Crystal & Space group & System & Method & Remark & Result \\
\hline
w-aluminum nitride & - & $\mathrm{Ge_{N}}$ defect, charge -1, atom: N with 4 Al at 1.85 to 1.90 Å, 3.2 Å from the defect & r2SCAN ΔSCF & such values missed their lab check & N 1s core-level shift relative to the perfect crystal -0.72 eV; initial-state contribution to the N 1s core-level shift relative to the perfect crystal -0.66 eV; final-state term of the N 1s CLS (referenced to the defect-free bulk) -0.06 eV \\
amorphous Si3N4 with 4.3 NH2 and 4.3 NH per nm² & - & reaction N-[C2H6ClSi]* + MoO2Cl2 → N-MoOCl2(O[C2H6ClSi])* at a full inhibitor layer of dichlorodimethylsilane (bound by SiMe2Cl2 + H* → SiC2H6Cl* + HCl; 2.6 per nm²), less one molecule per cell,, 1.16 nm² cell, gas at 10 Pa & transition-state theory on rev-vdW-DF2//r2SCAN+rVV10 & not checked against measurements; its edge-sharing tetrahedra may be unusually reactive; one patch of a glass that a learned potential made; the slab has a lower form; with estimated vibrations & log10 of the net rate per site in s⁻¹ at 250 °C, ignoring competing reactions -15.5; log10 of the net rate per site in s⁻¹ at 400 °C, ignoring competing reactions -12.1; log10 of the net rate per site in s⁻¹ at 550 °C, ignoring competing reactions -10.5 \\
clean RuAl(110) slab & - & reacted MoOCl4 (split into Cl3MoO (on Al and Ru) and Cl (on Al and Ru)), at a coverage of 1.00/nm² & r2SCAN on r2SCAN+rVV10 geometries & other products may be lower & Φ_(surface+adsorbate) 5.29 eV \\
substitutionally doped 2H-MoTe$_2$ (P63/mmc, P on Te, site fraction 6.25%, N_P = 1.6×10²¹ cm⁻³) & - & layered bulk crystal, periodically repeated neutral dopants, lattice parameters fixed at the undoped r2SCAN+rVV10 values & r2SCAN+rVV10 & not checked against measurements & average linear lattice strain if the cell were allowed to relax -0.654 %; (c − c₀)/c₀ expected on cell optimisation -1.496 %; stress-free strain perpendicular to c -0.234 %; lattice strain Δa/a$_0$ normalised by the number of dopant atoms per unit volume -4.03 Å³; calculated E$_g$(strained) − E$_g$(unstrained) for the dopant-induced lattice strain alone -0.072 eV \\
InGaZnO$_4$ (amorphous, 6.9 surface OH per nm²) & - & F atom (bonded to Si, and to In of the surface) of intact adsorbed SiF4, at a coverage of 0.86/nm² & r2SCAN on r2SCAN+rVV10 geometries & one small patch, and a learned potential made the glass; the surface is metastable, as it has a lower form; a bond of the surface opens & ground-state partial charge on F from Bader analysis -0.83 e; net Bader charge of the core-ionized fluorine atom, core-hole charge included -0.06 e; ΔN$_{Bader}$ of the adsorbate (core-hole state minus ground state, overestimates charge transfer) 0.18 \\
Bi interstitial in a-Si$_3$N$_4$ & - & charge +3 e, most stable site in each amorphous cell, cell-averaged & DFT-r2SCAN & a learned potential made the glass; the guest binds to a flaw of the glass in some cells & Bader effective charge of Bi, positive for electron loss 1.69 e; N↑ − N↓ 0 μ_B \\
product complex for the gas-phase ligand-exchange reaction IrCl(CO)$_3$ + AlH$_3$ → IrH(CO)$_3$ + AlH$_2$Cl & - & spin multiplicity 1 & ωB97X-D3(BJ) & - & Ir–Cl distance (bond broken in the reaction) 3.93 Å; Mayer bond order for the iridium–chlorine bond that undergoes cleavage in the reaction 0.00; Al–H distance (bond broken in the reaction) 1.92 Å; Mayer bond order for the aluminum–hydrogen bond that undergoes cleavage in the reaction 0.29; Ir–H separation for the bond created by the reaction 1.67 Å; Mayer bond order of the Ir–H bond formed in the reaction 0.55 \\
SiOCH model surface of methylated a-SiO$_2$ (2.8 Si-CH$_3$/nm², 1.4 OH/nm²) & - & inhibitor layer of bis(dimethylamino)dimethylsilane (bound by SiMe2(NMe2)2 + H* → SiC4H12N* + C2H7N), 1.45 nm² surface unit cell & ωB97M-V//r2SCAN+rVV10 & r2SCAN+rVV10 missed its lab check on layers' densities and losses; another form might fill its gaps; one patch of a glass that a learned potential made; the slab may have a lower form & saturation uptake per unit area, until sites run out or further molecules gain over 0.5 eV less than the first 0.7 molecules per nm² \\
Pb interstitial in a-SiO$_2$ & - & charge 0 e, most stable site in each amorphous cell, cell-averaged & DFT-r2SCAN & a learned potential made the glass & Bader effective charge of Pb, positive for electron loss 0.56 e; N↑ − N↓ 1 μ_B \\
regular network Si-O bond near the interface of a-InGaZnO$_4$ with an a-SiO$_2$ overlayer & - & 0.4 Å into the amorphous InGaZnO4 from interface 1, total charge 0, reaction: Si-O + H2 → Si-H + H-O & DFT-r2SCAN & one path at one site in one model; not checked against measurements & relative energy of the initial state (zero: separated neutral site and H$_2$ gas molecule) 1.00 eV; ΔE$_{TS}$ vs. neutral site + H$_2$(g) 2.74 eV; ΔE$_{FS}$ vs. neutral site + H$_2$(g) 0.93 eV \\
amorphous In-Zn oxide (In:Zn = 1:2) & - & Zn atom (bonded to 4 O at 1.95 to 2.11 Å), defect-free, quenched sample 1 & DFT-r2SCAN & such values missed their lab check; a learned potential made the glass & ⁶⁷Zn NQCC (C_Q) 21.8 MHz; η (EFG) 0.77 \\
titanium monosilicide & Pnma & 0.2 at% Ti above stoichiometry & RPBE + dilute-defect thermodynamics & the same calculation in r2SCAN missed its lab check on diffusion in compounds & effective activation energy of Si vacancy diffusion along the c axis at 300 °C (formation + migration) 3.21 eV; effective activation energy of Ti vacancy diffusion along the c axis at 300 °C (formation + migration) 6.89 eV; effective activation energy for divacancy-mediated diffusion along the c axis at 300 °C (formation + migration) 5.32 eV; Q$_{eff}$ (Si interstitial, ∥ c, 300 °C), formation plus migration 7.00 eV \\
SiMeCl3 adsorbed on amorphous HfO2 with 6.7 OH per nm² & - & coverage 0.84 per nm², intact & r2SCAN+rVV10 & one small patch, and a learned potential made the glass; at best metastable, as a reacted form is lower in r2SCAN+rVV10; a bond of the surface opens & energy cost of deforming the surface to its adsorbed geometry 1.88 eV; deformation energy of the adsorbate 2.99 eV; adsorbate-surface interaction energy relative to the deformed fragments -5.99 eV; E$_{ads}$,nl (nonlocal dispersion part of the adsorption energy) -0.51 eV \\
bare Co(0001) & - & reaction [C4H9S]* + Hf(NMe2)4 → NMe2* + [C4H9S]Hf(NMe2)3 (Hf(NMe2)4 = tetrakis(dimethylamido)hafnium) at a full inhibitor layer of butanethiol (bound by BuSH → C4H9S* + ½ H2; 6.1 per nm²), less one molecule per cell,, 1.47 nm² cell & rev-vdW-DF2//r2SCAN+rVV10 & not checked against measurements; an inhibitor lifts off the surface, over an unknown barrier; from a constrained structure, not a true saddle & transition-state energy referenced to the reactants at infinite separation 3.75 eV; reaction barrier from the adsorbed state 4.23 eV \\
aqueous equilibrium [Ti(H2O)7]⁴⁺ ⇌ [Ti(OH)(H2O)5]³⁺ + H2O + H⁺ & - & - & PBE0-D3(BJ)/SMD//B3LYP-D4 with no outer waters and a literature proton hydration energy & the same calculation in ωB97M-V/SMD missed its lab check; the method's mean absolute error on like measurements is 4.1 log units & ionisation constant pKa at 25 °C -23.8 \\
baddeleyite-type (P21/c) ZrO$_2$ with Al substituting 6.25% of the cations, dopant-compensating vacancies on 1.56% of the O sites and additional uncompensated vacancies on 3.12% of the O sites & - & unstressed, disorder represented by a single Zr$_{30}$Al$_2$O$_{61}$ quasirandom cell & DFT (LDA) & not checked against measurements & calculated band-gap energy (counting any defect levels) 0.5 eV \\
amorphous InZnO_x (In/Zn = 1/3) & - & O atom (bonded to 1 In and 3 Zn; 2.82 Å from the defect) at interstitial H (charge +1; as a hydroxyl; nearest metals Zn at 2.3 Å, Zn at 2.3 Å, Zn at 2.5 Å, Zn at 2.5 Å and In at 2.6 Å) & LAK on r2SCAN geometries & such values missed their lab check; a learned potential made the glass & oxygen-17 quadrupolar coupling C_Q -1.17 MHz \\
second transition state in the aqueous cleavage of the Si-O bond of SiF3-OSiH3 (a cluster model of SiO2) by HF with H3PO4 & - & 3 further explicit waters, etchant at 1 mol/L, its parts already together, associative path; at this point: Si-O forms & ωB97M-V/SMD//B3LYP-D4 & - & WBI(Si–O_leaving) 0.61; intrinsic atomic orbital (IAO) charge on the Si center 2.03 e; IAO partial charge of the leaving oxygen atom -0.98 e; Si-O Wiberg bond order (forming bond) 0.07 \\
the gas-phase reaction ZnMe(NEtMe) → ZnMe + NEtMe & - & - & PBE0-D3(BJ) & not checked against measurements & ΔH$_{diss}$(298 K) of the bond 277.6 kJ mol⁻¹; molar reaction entropy Δ_rS_m at 298 K and 1 bar 164 J/(mol K) \\
aqueous-phase reaction of OH⁻/N(CH$_3$)$_4$⁺ with the low-k OSG model cluster Si(OSiH$_3$)$_2$(CH$_3$)–OSiH$_3$ that breaks the Si–O bond & - & extra explicit H2O: 3, etchant: 1 mol/L, preassociated, mechanism: associative & LC-ωPBE-D3(BJ)/SMD//B3LYP-D4 & this method missed its lab check; the change with temperature is unreliable & per-bond log10 TST rate (rate in s⁻¹) for 1 M preassociated etchant at T = 80 °C 2.4 \\
clean beta-phase Ga$_2$O$_3$(010) substrate after AsH$_3$ adsorption & - & intact molecule, surface coverage 0.73 nm^-2 & rev-vdW-DF2//r2SCAN+rVV10 & not checked against measurements; the surface is metastable, as it has a lower form; at best metastable, as a reacted form is lower in r2SCAN+rVV10 & E$_{ad}$ (negative values indicate attraction to the surface) -0.87 eV \\
bixbyite In2O3 & Ia-3 & Cu on In's site, charge 0, spin 1, on the In site with 6 O at a mean 2.18 Å, about S6 symmetry, nucleus: In with 6 O at 2.13 to 2.24 Å, 3.81 Å from the atom with the most spin, mean of 6 alike & DFT-HSE06 & - & N↑ − N↓ in the atom's Voronoi cell 0.001 electrons; s-orbital spin population in the atom's PAW sphere -0.001 electrons; p-orbital spin population in the atom's PAW sphere 0.001 electrons; d-orbital spin population in the atom's PAW sphere 0.002 electrons \\
pair of neutral O and Ca atoms in vacuum & - & lowest-energy electronic solution found, head-on encounter, energy as E$_{CM}$ & scalar-relativistic r2SCAN & not checked against measurements & turning-point distance for a collision energy of 1000 eV 0.3544 Å; turning-point distance for a collision energy of 3000 eV 0.2174 Å \\
CuAu-type InGaAs$_2$ & - & $\mathrm{S_{As}}$ defect, In and Ga in alternate (001) planes (the real alloy is mostly random), charge +1, atom: In with 3 As at 2.61 to 2.62 Å and 1 S at 2.66 Å, 2.7 Å from the defect & r2SCAN ΔSCF & such values missed their lab check, which had only other elements; one k-point can split like atoms by about 0.3 eV & In 3d core-level shift relative to the perfect crystal 0.56 eV; initial-state contribution to the In 3d core-level shift relative to the perfect crystal 0.50 eV; final-state term of the In 3d CLS (referenced to the defect-free bulk) 0.06 eV \\